First-principles data

Mg₄Sn₃SiN₈ [P3m1] by GGA-PBE (remark: doubtful: it includes the strain energy of another functional's geometry) → energy of mixing ΔE_mix (reference states: MgSiN₂ and MgSnN₂, both in space group P3m1) -5.407 meV per atom
Mg₂SnSiN₄ [Pm] by PET-OMAD-S+D3(BJ) (machine-learned potential) → energy of mixing ΔE_mix (reference states: MgSiN₂ and MgSnN₂, both in space group P3m1) -5.450 meV per atom